Computed values

monoclinic AgMoF₈ [P2₁]
functional: r²SCAN+U
ρ: 3.56 g/cm³
formation energy with respect to competing phases: 36 meV per atom

orthorhombic Er₃Pt₂Ge₃ [Cmcm], NM calculation
functional: PBE
ρ: 11.41 g/cm³
density of states at the Fermi level: 0.27 per eV per atom

NaYCl4 [P2/c]
functional: r²SCAN+rVV10
ρ: 2.64 g/cm³
formation energy with respect to competing phases: 9 meV per atom
E_coh per atom: 4.30 eV atom⁻¹

orthorhombic Li₂SiO₃ [C222₁]
functional: r²SCAN
ρ: 2.57 g/cm³
E_coh per atom: 5.42 eV atom⁻¹
measured: Li2SiO3 (Cmc21): density = 2.52 g/cm³ (298 K)

BaSrAuBi [F-43m]
functional: r²SCAN+rVV10
ρ: 7.87 g/cm³
E_coh per atom: 3.62 eV atom⁻¹

CaTh2S4 [I-42d]
functional: r²SCAN
ρ: 6.74 g/cm³
E_coh per atom: 5.84 eV atom⁻¹
density of states at the Fermi level: 0.747 per eV per atom

trigonal FrRbHfF₆ [P3m1]
functional: r²SCAN
ρ: 5.79 g/cm³
formation energy with respect to competing phases: 13 meV per atom

hexagonal LaNiH₇ [P6₃/mmc]
functional: r²SCAN
ρ: 5.22 g/cm³
E_coh per atom: 2.92 eV atom⁻¹
density of states at the Fermi level: 0.144 per eV per atom